Crystal	Symmetry	Method	Saturation magnetic polarisation J_s [T]	Spin polarization ratio at the Fermi level [%]
BaCePt2As2	P-3m1, no. 164	r2SCAN meta-GGA	0.064	74